Simulation summary

6-layer MoS2 with AbA CaC AbA CaC AbA BcB stacking, bottom-up stacking notation, uppercase anions by r2SCAN+rVV10 -> interlayer gap d between layers 1 and 2 from the bottom, measured between facing atomic planes 3.104 Å, interlayer gap d between layers 2 and 3 from the bottom, measured between facing atomic planes 3.094 Å, interlayer gap d between layers 3 and 4 from the bottom, measured between facing atomic planes 3.093 Å, interlayer gap d between layers 4 and 5 from the bottom, measured between facing atomic planes 3.095 Å, interlayer gap d between layers 5 and 6 from the bottom, measured between facing atomic planes 3.104 Å